Computed values

an O vacancy in amorphous In-Ga-Zn oxide (In:Ga:Zn = 1:1:4), 156-atom sample no. 1 by HISS + transition-state theory with r²SCAN prefactors (remark: a learned potential made the glass; not checked against measurements) → log10 of the defect's diffusivity in cm²/s (charge +2, at 100 °C) -26.8, log10 of the defect's diffusivity in cm²/s (charge +2, at 200 °C) -21.5, log10 of the defect's diffusivity in cm²/s (charge +2, at 300 °C) -18.0, log10 of the defect's diffusivity in cm²/s (charge +2, at 400 °C) -15.6
InGaZnO$_{4}$ in the amorphous state, O atom (bonded to 2 In and 1 Ga at 1.92 to 2.12 Å), defect-free, melt-quenched sample 6 by r²SCAN with semicore states (remark: such values missed their lab check; a learned potential made the glass) → quadrupole coupling C_Q of ¹⁷O 5.36 MHz